RPBE//r2SCAN+rVV10 predicts that the etch step (*O)2SiF2 + Cl(g) → (*O)SiClF2 + *O• (Cl• breaking the Si-O back bond, from the Si side; once the site has reacted with 1 HF) on a-SiO<sub>2</sub> with 4.1 F/nm² (initial Si site coordination: 2 F at 1.56/1.57 Å + 2 O at 1.60/1.60 Å, A<sub>cell</sub> = 1.45 nm²) (remark: not checked against measurements; one patch of a glass that a learned potential made; one site of one small amorphous model; the surface is metastable, as it has a lower form; without the halogen atom's spin-orbit coupling) has an adsorption energy before reaction (negative if bound) of 0.24 eV, a reaction energy (from the separated reactants to the product) of 1.28 eV and a reaction energy (from the separated reactants to the product, at the best site found) of 1.14 eV. RPBE//r2SCAN+rVV10 gives the etch step SF6(g) → 5 F (each on 3 Nb) + SF (on 3 Nb) (SF6 breaking its S-F bond) on bare Nb(110) surface (simulation cell with a 1.23 nm² cross-section parallel to the surface) (remark: not checked against measurements) an adsorption energy before reaction (negative if bound) of 0.16 eV and a reaction energy (from the separated reactants to the product) of -13.61 eV. RPBE//r2SCAN+rVV10 gives the etch step (*Ge)2(*GeH)GeH + CF2(g) → (*Ge)2GeH-CF2-*GeH (CF2 inserting into the Ge-Ge dimer bond) on (100) germanium with a 2×1 dimer reconstruction and every dimer atom singly H-terminated (computational cell spanning 1.28 nm² in the surface plane) (remark: not checked against measurements) an adsorption energy before reaction (negative if bound) of 0.12 eV and a reaction energy (from the separated reactants to the product) of -1.43 eV. r2SCAN+rVV10 gives the reaction AsH3(g) → AsH2* + H* (dissociative adsorption) at the two atoms of one dimer (bare Si and bare Si) on adsorbate-free 2×1-reconstructed Si(001) surface in a 4-dimer simulation cell (cell cross-section 1.18 nm² parallel to the surface) (remark: not checked against measurements) an adsorption energy before reaction (negative if bound) of -1.00 eV and a reaction energy (from the separated reactants to the product) of -2.54 eV. HSE06-D3(BJ)//r2SCAN+rVV10 with a ωB97M-V cluster correction predicts that the reaction SiHCl3(g) → SiHCl2* + Cl* (dissociative adsorption; SiHCl2 goes to the Ge atom and Cl to the Si atom) at the two atoms of one dimer (bare Ge and bare Si) on otherwise H-covered Ge(001)-2×1 (2.56 nm² cell) (remark: not checked against measurements) has an adsorption energy before reaction (negative if bound) of -0.60 eV and a reaction energy (from the separated reactants to the product) of -2.27 eV. HSE06-D3(BJ)//r2SCAN+rVV10 gives the etch step CH3F(g) → CH3 (on 1 O) + F (on 1 Sn) (CH3F breaking its C-F bond) on bare (110)-oriented rutile SnO<sub>2</sub> surface (computational cell spanning 1.29 nm² in the surface plane) (remark: not checked against measurements; sensitive to the slab's thickness) an adsorption energy before reaction (negative if bound) of -0.82 eV and a reaction energy (from the separated reactants to the product) of -2.22 eV. RPBE//r2SCAN+rVV10 gives the etch step *GeF2 + HF(g) → *GeF2-F + H (on 1 O) (HF splitting its H-F bond) on fluorinated rutile GeO2(110), with 5.6 terminal F and 5.6 bridging F per nm² (at a site with one Ge that starts bonded to O at 1.84, O at 1.84, O at 1.86, O at 1.86, F at 1.92 and F at 1.92 Å, 1.07 nm² cell) (remark: not checked against measurements; sensitive to the slab's thickness) an adsorption energy before reaction (negative if bound) of -0.01 eV. r2SCAN+rVV10 gives the reaction O-H* + TaCl5 → O-TaCl4* + HCl (first ligand exchange) on α-Al<sub>2</sub>O<sub>3</sub>(0001), hydroxylated, 15.3 bridging OH groups/nm² (cell cross-section 1.37 nm² parallel to the surface) (remark: not checked against measurements) an adsorption energy before reaction (negative if bound) of -1.41 eV, a reaction energy (from the separated reactants to the separated products) of -0.74 eV, a reaction energy (from the separated reactants to the separated products, at the best site found) of -1.62 eV, a reaction energy (from the separated reactants to the adsorbed products, before desorption) of -1.25 eV and a desorption energy of the gaseous product of 0.51 eV. HSE06-D3(BJ)//r2SCAN+rVV10 predicts that the etch step *HfCl + *O + HCl(g) → *HfCl-Cl + *O-H (HCl splitting its H-Cl bond; once the site has reacted with 1 HCl) on clean surface of amorphous HfO<sub>2</sub> (simulation cell with a 1.19 nm² cross-section parallel to the surface) (remark: not checked against measurements; one patch of a glass that a learned potential made) has an adsorption energy before reaction (negative if bound) of -0.63 eV. ωB97M-V//r2SCAN+rVV10 gives the ligand transfer F* + BCl3 → Cl* + BFCl2, which hands Cl to the added Hf atom (originally bonded to 6 F) on HfF<sub>4</sub>(100) with a single extra HfF<sub>4</sub> formula unit (simulation cell with a 1.52 nm² cross-section parallel to the surface) (remark: not checked against measurements) an adsorption energy before reaction (negative if bound) of -0.94 eV, a reaction energy (from the separated reactants to the separated products) of -0.36 eV, a reaction energy (from the separated reactants to the adsorbed products, before desorption) of -0.68 eV and a desorption energy of the gaseous product of 0.32 eV. rev-vdW-DF2//r2SCAN+rVV10 predicts that the reaction Mg(C5H5)2(g) + H* → MgC5H5* + C5H6(g) (exchange with a surface group; the molecule's C atom bonds to the surface group's H atom, and the rest of the molecule stays on the surface) at a surface N atom on AlN(000-1) with adsorbed H (75% H coverage of the top-layer atoms, lateral cell area 1.00 nm²) (remark: not checked against measurements) has an adsorption energy before reaction (negative if bound) of -0.68 eV, a reaction energy (from the separated reactants to the separated products) of -0.07 eV and a reaction energy (from the separated reactants to the adsorbed products, before desorption) of 0.36 eV. rev-vdW-DF2//r2SCAN+rVV10 predicts that the etch step *Ga + *OH + HCl(g) → *Ga-Cl + H2O(g) (HCl turning OH into H2O, with its Cl going to Ga) on amorphous InGaZnO<sub>4</sub> slab with an areal density of 6.9 OH per nm² (simulation cell with a 1.16 nm² cross-section parallel to the surface) (remark: not checked against measurements; one patch of a glass that a learned potential made; the surface is metastable, as it has a lower form) has an adsorption energy before reaction (negative if bound) of -0.43 eV, a reaction energy (from the separated reactants to the separated products) of -0.76 eV, a reaction energy (from the separated reactants to the adsorbed products, before desorption) of -1.29 eV and a desorption energy of the gaseous product of 0.54 eV. HSE06-D3(BJ)//r2SCAN+rVV10 predicts that the reaction SiH3CH3(g) → SiH2CH3* + H* (dissociative adsorption; SiH2CH3 goes to the C atom and H to the Si atom) at an atom of a step's edge and the lower terrace's nearest (bare Si and bare C) on stepped 4H-SiC(000-1) surface with bilayer steps, H-terminated except at the reaction site (cell cross-section 2.62 nm² parallel to the surface) (remark: not checked against measurements) has an adsorption energy before reaction (negative if bound) of -0.89 eV, a reaction energy (from the separated reactants to the product) of -3.14 eV and a reaction energy (from the separated reactants to the product, at the best site found) of -3.76 eV. RPBE//r2SCAN+rVV10 gives the ligand transfer O* + SO2Cl2 → O-SO2Cl* + Cl*, which hands Cl to a top Zn atom (originally bonded to 3 O) on bare wurtzite ZnO(10-10) (1.34 nm² cell) (remark: not checked against measurements) an adsorption energy before reaction (negative if bound) of 0.17 eV and a reaction energy (from the separated reactants to the product) of -1.76 eV. r2SCAN+rVV10 gives the etch step (*N)2SiF2 + FNO(g) → (*N)SiF3 + *N(NO) (FNO breaking the Si-N back bond; once the site has reacted with 1 HF; the site also has a dative bond to *NH2) on Si<sub>3</sub>N<sub>4</sub>(0001) (β phase) covered by NH<sub>2</sub> at 6.0 per nm² and NH at 6.0 per nm² (simulation cell with a 1.50 nm² cross-section parallel to the surface) (remark: not checked against measurements) an adsorption energy before reaction (negative if bound) of -0.48 eV and a reaction energy (from the separated reactants to the product) of -0.83 eV. ωB97M-V//r2SCAN+rVV10 predicts that the reaction NH3(g) + H* → NH2* + H2(g) (exchange with a surface group; the molecule's H atom bonds to the surface group's H atom, and the rest of the molecule stays on the surface) at a surface Ga atom on otherwise clean GaN(11-20) (1.14 nm² cell) (remark: not checked against measurements) has an adsorption energy before reaction (negative if bound) of -1.89 eV, a reaction energy (from the separated reactants to the separated products) of -0.12 eV, a reaction energy (from the separated reactants to the adsorbed products, before desorption) of -0.22 eV and a desorption energy of the gaseous product of 0.10 eV. RPBE//r2SCAN+rVV10 predicts that the ligand transfer F* + HCl → Cl* + HF, which hands Cl to a top Zr atom (originally bonded to 5 F and 3 O) on fluorinated (-111) facet of m-ZrO<sub>2</sub> carrying 18.0 F per square nanometre (simulation cell with a 1.33 nm² cross-section parallel to the surface) (remark: not checked against measurements; the starting site has a lower form; the surface is metastable, as it has a lower form) has an adsorption energy before reaction (negative if bound) of 0.27 eV. RPBE//r2SCAN+rVV10 predicts that the reaction SiH2Cl2(g) → SiHCl2* + H* (dissociative adsorption; SiHCl2 goes to the P atom and H to the Si atom) at the two atoms of one dimer (bare Si and bare P) on clean Si(001)-2×1 (2.36 nm² cell) (remark: not checked against measurements) has an adsorption energy before reaction (negative if bound) of 0.21 eV and a reaction energy (from the separated reactants to the product) of -0.72 eV.